Within HSE06, substitutional Sc on the Mg site (ScMg) in rock-salt magnesium oxide is found to have a distance from the Sc atom to its nearest neighbour, O (charge +1) of 2.09 Å and a displacement of the Sc atom from the lattice site (charge +1) of 0.00 Å.

Ca and Si co-doped wurtzite Al0.67Sc0.33N (8.33% and 8.33% of cation sites, respectively) (fully relaxed Al24Sc16Si4Ca4N48 supercell, one special quasi-random structure) was studied in r2SCAN+rVV10, where its effective coordination number of Ca equals 4.0, its mean bond length of Ca equals 2.257 Å, its effective coordination number of N equals 3.5 and its mean bond length of N equals 1.937 Å.

Within DD-PBE0, oxygen vacancy in 5:1:6 amorphous In-Ga-Zn oxide (In:Ga:Zn cation ratio) (162-atom supercell, sample 7, E_F at the CBM, referenced to ½O2) (remark: a learned potential made the glass; not checked against measurements; the highest saddle's energy is only estimated; corrected for the glass's own relaxation) is found to have a lowest formation energy plus long-range migration barrier (charge +2) of 3.31 eV.

The reaction [C4H9O3P]H* + HfCl4 → [C4H9O3P]HfCl3* + HCl at a full inhibitor layer of butylphosphonic acid (bound by BuPO3H2 + OH* → PC4H10O3* + H2O; 3.4 per nm²) on amorphous MoO3 with 4.1 × 10¹⁴ OH/cm² (model of Mo native oxide) (cell footprint 1.46 nm², gas pressure set to 10 Pa) was studied in transition-state theory on rev-vdW-DF2//r2SCAN+rVV10 (remark: not checked against measurements; a chelated product may be lower; a structure isn't fully relaxed; from a constrained structure, not a true saddle; one patch of a glass that a learned potential made; with estimated vibrations), where its log10 of the net rate per site in s⁻¹, ignoring competing reactions (150 °C) equals 4.2, its log10 of the net rate per site in s⁻¹, ignoring competing reactions (250 °C) equals 4.1 and its log10 of the net rate per site in s⁻¹, ignoring competing reactions (350 °C) equals 4.1.

Within HSE06, Mn at a substitutional site (MnSi) in c-silicon (charge -1, spin 2, about Cs symmetry, nucleus: Si with 4 Si at 2.33 to 2.36 Å, 3.94 Å from the atom with the most spin) (remark: may be spin-contaminated; the isotropic part lacks core polarization) is found to have an isotropic ²⁹Si hyperfine coupling a of -5.88 MHz and an axial ²⁹Si hyperfine coupling b (A∥ = a + 2b) of -0.59 MHz.

Within HISS, two H at a single O vacancy site in amorphous In Ga Zn oxide with In, Ga and Zn in the atomic ratio 1:1:2 (averaged over sites, E_F = CBM, ½O2 and ½H2 references) (remark: a learned potential made the glass; not checked against measurements) is found to have a formation energy (charge +2) of 3.74 eV and a formation energy (charge 0) of 3.68 eV.

the gas-phase dissociation AsH(tBu) → As(tBu) + H was studied in ωB97M-V//ωB97X-D3(BJ) (remark: not checked against measurements), where its bond dissociation energy at 0 K equals 2.93 eV.

An F atom (bonded to C) of intact adsorbed CF2 on bare (0001)-oriented ruthenium surface (coverage = 0.99/nm2) was studied in RPBE ΔSCF on r2SCAN+rVV10 geometries (remark: not checked against measurements), where its core-level F 1s binding-energy shift (relative to F bonded to C in gaseous CF2, after adding the adsorbate-free surface's work function) equals -4.93 eV.

The F–F complex (F(i)–F(i)) in bixbyite indium oxide (charge -1, spin 1/2, about C1 symmetry, nucleus: In with 6 O at 2.12 to 2.26 Å, 2.26 Å from the atom with the most spin) was studied in r2SCAN on HSE06 geometries (remark: the isotropic part lacks core polarization), where its isotropic ¹¹⁵In hyperfine coupling a equals -63.7 MHz and its axial ¹¹⁵In hyperfine coupling b (A∥ = a + 2b) equals -2.01 MHz.

Within PBEsol on r2SCAN geometries, silicon impurity atoms dissolved in titanium diboride (TiB2) in P6/mmm (chemical potentials bounded by the elemental phases or spontaneous vacancy formation, competing compounds not considered) (remark: the same calculation in r2SCAN missed its lab check; may not be converged with the cell's size; this route is in doubt) is found to have an equilibrium activation energy of diffusion by Ti vacancies, from its most stable site (Ti-rich) of 14.58 eV and an equilibrium activation energy of diffusion by Ti vacancies, from its most stable site (B-rich) of 6.64 eV.

An O atom (neighbours Ga at 1.91 Å (which has 4 O), Ga at 1.91 Å (4 O), Ga at 1.99 Å (5 O), Ga at 2.23 Å (5 O)) in amorphous-phase Ga2O3 (quenched, defect-free, sample ID 3, 1 eV broadening applied, energy calibrant: measured ZnO peak) was studied in r2SCAN with a full core hole (remark: such values missed their lab check; a learned potential made the glass), where its onset of the O K-edge absorption (where the cross-section reaches 0.25 Mb) equals 533.25 eV, its centroid of the O K-edge absorption (over 528 to 548 eV) equals 538.98 eV, its peak energy of the O K-edge absorption (1st of 3 peaks) equals 534.6 eV, its peak energy of the O K-edge absorption (2nd of 3 peaks) equals 538.0 eV and its peak energy of the O K-edge absorption (3rd of 3 peaks) equals 543.8 eV.

Within r2SCAN, H at the Σ7 (321)[-111] symmetric tilt grain boundary in fcc Rh (one solute atom per 0.81 nm²) (remark: only its sign was checked against measurements; the host has moments that may be an artifact) is found to have a Rice-Wang change in the work of separation per solute atom (negative if embrittling) (solute left where the cleavage finds it) of -0.53 eV and a change in the work of separation per area (solute left where the cleavage finds it) of -0.10 J/m².

A neutral B atom on Ga's site in clean GaN(000-1)-(2×2) with Ga adatoms (1.05 nm² supercell) was studied in rev-vdW-DF2//r2SCAN+rVV10 (remark: r2SCAN+rVV10 missed its lab check), where its segregation energy from the sixth atomic layer to an adatom's place (negative if favourable) equals -0.30 eV, its segregation energy from the sixth atomic layer to the second atomic layer (negative if favourable) equals -0.75 eV and its segregation energy from the sixth atomic layer to the fourth atomic layer (negative if favourable) equals -0.23 eV.

Ag diffusing by the vacancy mechanism in hafnium nitride (HfN) in Fm-3m (replacing hafnium, with a hafnium-site vacancy as its partner) was studied in r2SCAN (remark: not checked against measurements), where its solute-vacancy binding energy (positive if they attract) equals -0.02 eV.

N at an interstitial site (N(i)) in 3C-silicon carbide in F-43m (3C polytype, charge +2, spin 1/2, about C2v symmetry, nucleus: C with 4 Si at 1.84 to 1.90 Å, 3.66 Å from the atom with the most spin, mean of 4 alike) was studied in DD-PBE0 on HSE06 geometries, where its isotropic ¹³C hyperfine coupling a equals 6.61 MHz, its axial ¹³C hyperfine coupling b (A∥ = a + 2b) equals 2.78 MHz and its net spin on the atom (in its Voronoi cell) equals 0.023 electrons.

Within RPBE, the Mn–vacancy pair (MnNb–VNb) in bcc niobium (lowest-energy structure on the migration pathway) is found to have a local moment on the solute of 0.0 μB and a change in the total moment from the defect of 0.0 μB.

Within PBEsol + Boltzmann transport with a constant mean free path, CaPdCd2 in Pnma (structure optimized with r2SCAN, axes chosen so that b > a > c) (remark: not checked against measurements) is found to have a transverse orbital magnetoresistance Δρ/ρ (averaged over three axes, with field times mean free path at 100 T nm) of 4.6 %, a transverse orbital magnetoresistance Δρ/ρ (averaged over three axes, with field times mean free path at 1000 T nm) of 87 %, a longitudinal orbital magnetoresistance Δρ/ρ (averaged over three axes, with field times mean free path at 100 T nm) of 2.1 % and a longitudinal orbital magnetoresistance Δρ/ρ (averaged over three axes, with field times mean free path at 1000 T nm) of 36 %.

Within PBEsol ΔSCF on HSE06 geometries, a Zr atom (bonded to 8 O at 2.06 to 2.57 Å; 2.3 Å into the amorphous ZrO2 from the interface) in a stack of amorphous ZrO2/amorphous Al2O3 heterostructure (remark: atoms' shifts narrowly missed their lab check; one small model of the interface) is found to have a core-level Zr 3d binding-energy shift (relative to the mean line inside the amorphous ZrO2) of 0.34 eV, an initial-state part of the Zr 3d shift (relative to the mean line inside the amorphous ZrO2) of 0.36 eV and a final-state (screening) part of the Zr 3d shift (relative to the mean line inside the amorphous ZrO2) of -0.02 eV.

Within RPBE//r2SCAN+rVV10, the removal of one surface atom as CuI2(g) on I-covered Cu(110) at a coverage of 2.8 I atoms/nm², starting from the clean surface (0.72 nm² supercell) (remark: not checked against measurements; an upper bound) is found to have a removal energy (at the easiest site found, with any ligands taken from the surface) of 3.26 eV.

Within r2SCAN with HSE06 band edges, Au on Sn's site in rutile SnO2 in P42/mnm (with the pure elements as reservoirs) (remark: not checked against measurements) is found to have a formation energy with Fermi level in mid gap of 6.06 eV and a most stable charge with Fermi level in mid gap of 1 e.

The reaction Si-Si + H2 → Si-H + H-Si of one molecule with one Si-Si bond in a-SiC:H with 42 at.% H (modeled as Si40C44H60) (representative site, bond length 2.28 Å, first shell of attacked Si: 2 C + 2 Si, first shell of leaving Si: 3 C + 1 Si at 103°, 112°, 117° to the bond) was studied in r2SCAN on r2SCAN+rVV10 geometries (remark: barely checked against measurements; the glass is a bond-switching model; other bonds change too; probably about 0.2 eV too low, to judge by coupled cluster on molecules; leaves out any barrier to the bond's final parting), where its transition-state energy (relative to the free gas and the empty glass) equals 2.68 eV and its activation barrier (from the molecule's lowest state beside the bond) equals 2.47 eV.

Dicarbonyl(cyclopentadienyl)(ethyl)ruthenium adsorbed on Cu2O(100) with 5.6 bridging OH per nm² (a model of copper's native oxide) (1.43 nm² cell, gas at 10 Pa) was studied in transition-state theory on r2SCAN+rVV10 (remark: not checked against measurements), where its log10 of the equilibrium fractional coverage by the intact molecule, ignoring reactions (250 °C) equals -6.6.

Within RPBE//r2SCAN+rVV10, the reaction La* + F* + C2H6(g) → La(C2H5)* + HF(g) at a top La atom (originally bonded to 9 F) on LaF3 (0001) surface (1.33 nm² supercell) (remark: not checked against measurements) is found to have a reaction energy of the ligand's uptake of 3.29 eV.

Within r2SCAN + Boltzmann transport with a constant mean free path, SrTl in Pm-3m (r2SCAN structure) (remark: this method missed its lab check; the bands' parts of the mean Hall coefficient nearly cancel, so unequal scattering could change even its sign) is found to have an ordinary weak-field Hall coefficient at 295 K (negative if electron-like) of 0.587 ×10⁻¹⁰ m³/C.

transition state 1 in the aqueous-phase Ti–O scission of the TiO2 model cluster Ti(OH)2F-OTi(OH)3 by H3PO4 (3 further explicit waters, etchant at 1 mol/L, a path on which the metal first binds the new group; at this point: Ti-O forms) was studied in B3LYP-D4/C-PCM, where its Ti-O distance (bond to the leaving group) equals 1.794 Å, its magnitude of the imaginary frequency equals 82 cm-1, its Ti-O distance (forming bond) equals 2.863 Å and its angle between the forming bond and the bond to the leaving group equals 78 degrees.

Within r2SCAN+rVV10, a vacancy of Se in free-standing monolayer PdSe2 (pentagonal) (remark: such values missed their lab check) is found to have a transition level above valence band (-1/-2) of 2.11 eV, a transition level below conduction band (-1/-2) of -0.50 eV and a transition level relative to the vacuum level (-1/-2) of -3.51 eV.

Within r2SCAN+rVV10, the band of the antisymmetric Si-O stretch of O bonded to two Si (one mode per cell) at the reacting site after the step O-H* + SiH2I2 → O-SiH2I* + HI on (101) surface of α-cristobalite SiO2 with 4.9 Q³ silanols/nm² (1.6 nm² surface cell) (remark: such values missed their lab check in r2SCAN+rVV10; the product may have lower forms) is found to have a harmonic wavenumber of 1172 cm-1 and a harmonic wavenumber with D in place of H of 1167 cm-1.

An O atom (bonded to 1 In, 1 Ga and 1 Zn; 2.91 Å from the defect) at interstitial H (charge -1; as a hydroxyl; nearest metals Ga at 2.5 Å, Zn at 2.7 Å, In at 2.8 Å, In at 3.1 Å and In at 3.1 Å) in InGaZnO4 in a low-density amorphous state at 4.75 g/cm³ was studied in r2SCAN (remark: such values missed their lab check; a learned potential made the glass; metals trap two of the electrons, and in HSE06 such forms are almost never as stable as charge +1; includes a lasting rearrangement of the glass; the sign means little, as η is near 1), where its quadrupole coupling C_Q of ¹⁷O equals 5.14 MHz and its field-gradient asymmetry η equals 0.90.

the gas-phase reaction Ru(acac)2(CO)2 → Ru(acac)2(CO) + CO (acac: acetylacetonato) was studied in a collision-limit estimate on PBE0-D3(BJ) (remark: not checked against measurements), where its log10 of an upper bound on the high-pressure rate constant in s⁻¹ (200 °C) equals -1.1, its log10 of an upper bound on the high-pressure rate constant in s⁻¹ (300 °C) equals 2.3 and its log10 of an upper bound on the high-pressure rate constant in s⁻¹ (400 °C) equals 4.6.

O at an interstitial site (O(i)) in boron nitride (BN) in F-43m (defect charge +1, spin moment 1 μ_B, phonon-electron scattering not included) was studied in HSE06 (partly with r2SCAN force constants) + T-matrix and Boltzmann transport (remark: the same calculation in r2SCAN missed its lab check on dopants that give free carriers; the defect's scattering is probably a little low; leaves out scattering by the defect's spin or reorientation; from a small supercell, whose images affect the defect strongly), where its threshold defect concentration (lowering the lattice thermal conductivity at 300 K by 10%) equals 7e+18 cm⁻³ and its threshold defect concentration (lowering the lattice thermal conductivity at 300 K by 50%) equals 1.2e+20 cm⁻³.

Within r2SCAN+rVV10, a free-standing (010) film of 6 cation layers cut from monoclinic (P21/c) ZrO2 (at -3% biaxial strain, bare) (remark: not checked against measurements) is found to have a mean cation Bader charge in cation layer 1 (counted from the surface, mean of both faces) of 2.61 e, a mean cation Bader charge in cation layer 2 (counted from the surface, mean of both faces) of 2.65 e and a mean cation Bader charge in cation layer 3 (counted from the surface, mean of both faces) of 2.66 e.

Within transition-state theory on r2SCAN+rVV10, one N2 molecule in B- and P-doped silica glass with B:P:Si = 3:2:14 (simulated as Si28B6P4O75) (at the bottleneck of one cell, ring of 5 Si, 2 B and 7 O atoms, centered 1.97 Å from the nearest atom of the unperturbed glass, shortest contact N–B 2.59 Å) (remark: not checked against measurements; the glass is a bond-switching model; uncertain by an order of magnitude or more; a real film may be far more permeable) is found to have a log10 of the permeability in mol/(m s Pa) (that cell's, dilute gas, 25 °C) of -32.5, a log10 of the permeability in mol/(m s Pa) (that cell's, dilute gas, 200 °C) of -25.9, a log10 of the permeability in mol/(m s Pa) (that cell's, dilute gas, 400 °C) of -22.6 and a log10 of the permeability in mol/(m s Pa) (that cell's, dilute gas, 900 °C) of -19.0.